[HSE] CaPtAl2, (11-20) film, about 9 Å thick (on the ordered crystal's own axes), with In for the outermost Al: work function Φ = 3.8 eV
[mTASK] Pd3K2Te4 [Fmmm, no. 69], (001) facet, t_film = 6.7 Å: valence band maximum below the vacuum level = 3.2 eV